Computed values

| Compound | Symmetry | Method | Energy relative to the C2221 structure [meV/atom] |
|---|---|---|---|
| SiO<sub>2</sub> | P6<sub>2</sub>22, No. 180 | DFT (PBEsol) | 6.84 |
| SnO2 | P6222 | DFT (PBE) | 29.93 |